Computed values

* TaPt5 in C2/m, +3% biaxial strain in the (001) plane: EAM (force field) V/N 16 Å3/atom
* Sc3GaO in Pmmm: r²SCAN V/N 17 Å3/atom
* Cu2HgSiSeTe3 in Cm, -3.6% uniaxial strain along [100]: AM05 V/N 26 Å3/atom
* cubic Cs2AgRhF6 in Fm-3m: PBEsol V/N 17 Å3/atom